{"compound": "gaseous CoH(cod)", "system": "name: (1,5-cyclooctadiene)hydridocobalt", "method": "ωB97M-V//ωB97X-D3(BJ)", "remark": "a ground state's spin is unsure; spin-contaminated", "cation relaxation energy (E_rearranged − E_neutral geometry) [eV]": -0.44}
{"compound": "gaseous Hf(vinyl)(NMe2)3", "system": "name: tris(dimethylamido)(vinyl)hafnium", "method": "ωB97M-V//ωB97X-D3(BJ)", "ΔE for cation relaxation from the neutral equilibrium structure [eV]": -0.78}
{"compound": "gaseous SbMe2Ph", "system": "name: dimethyl(phenyl)antimony", "method": "ωB97M-V//ωB97X-D3(BJ)", "ΔE for cation relaxation from the neutral equilibrium structure [eV]": -0.67}